First-principles data

| Compound | System | Method | Remark | Enthalpy relative to the separated reactants at 298 K [kJ/mol] |
|---|---|---|---|---|
| product complex of the gas-phase abstraction TiCpCl3 + CH3 → TiCpCl2 + CH3Cl | doublet | PBE0-D3(BJ)//ωB97X-D3(BJ) | not checked against measurements | -45.4 |